Calculated properties

Calculations on the reaction GeH2(g) → GeH2* (addition to dangling bonds; the Ge atom bridges the two sites) at neighbouring atoms of two dimers in one row (bare Si and bare Si) on 2×1-reconstructed clean Si(001) (2.36 nm² surface cell) with transition-state theory on RPBE//r2SCAN+rVV10 (remark: r2SCAN+rVV10 missed its lab check on barriers; a barrierless path may exist; a lower path may exist; a state with two lone dangling bonds may have a lower, spin-polarized form) yield a log10 k$_{ads}$→TS (k in s⁻¹) at 400 °C of 6.5, a log10 k$_{ads}$→TS (k in s⁻¹) at 600 °C of 7.9, a log10 k$_{ads}$→TS (k in s⁻¹) at 800 °C of 8.8 and a log10 k$_{ads}$→TS (k in s⁻¹) at 1000 °C of 9.5. Calculations on the reaction BH2* + H* → BH* + H2(g) (elimination from an adsorbed fragment; the group's H leaves with the other site's H) at neighbouring atoms of two dimers in one row (Ge-BH2 and Ge-H) on Si(001)-(2×1) with all other surface sites capped by H (2.36 nm² surface cell) with transition-state theory on HSE06-D3(BJ)//r2SCAN+rVV10 (remark: not checked against measurements; a lower path may exist; other bonds change too; the surface rearranged as it relaxed) yield a base-10 logarithm of the barrier-crossing rate constant in s⁻¹ at 400 °C of -7.6, a base-10 logarithm of the barrier-crossing rate constant in s⁻¹ at 600 °C of -2.5, a base-10 logarithm of the barrier-crossing rate constant in s⁻¹ at 800 °C of 0.7 and a base-10 logarithm of the barrier-crossing rate constant in s⁻¹ at 1000 °C of 2.9. Calculations on the reaction O-H* + Si2Cl6 → O-Si(SiCl3)Cl2* + HCl (first ligand exchange; SiCl3 = trichlorosilyl) on amorphous SiO2 with 4.1 OH per nm² (1.45 nm² cell) with transition-state theory on HSE06-D3(BJ)//r2SCAN+rVV10 (remark: r2SCAN+rVV10 missed its lab check on barriers; one patch of a glass that a learned potential made) yield a log10 k$_{ads}$→TS (k in s⁻¹) at 300 °C of 3.4 and a log10 k$_{ads}$→TS (k in s⁻¹) at 400 °C of 4.6. Calculations on the reaction SiH3* → SiH2* + H* (decomposition of an adsorbed fragment; the group's H moves to a surface Si atom that is two bonds from its site) at two neighbouring atoms of a step's edge (Si-SiH3 and bare Si) on stepped 4H-SiC(000-1) surface with bilayer steps, H-terminated except at the reaction site (2.62 nm² surface cell) with transition-state theory on RPBE//r2SCAN+rVV10 (remark: r2SCAN+rVV10 missed its lab check on barriers) yield a base-10 logarithm of the barrier-crossing rate constant in s⁻¹ at 1100 °C of 11.2, a base-10 logarithm of the barrier-crossing rate constant in s⁻¹ at 1350 °C of 11.4 and a base-10 logarithm of the barrier-crossing rate constant in s⁻¹ at 1600 °C of 11.6.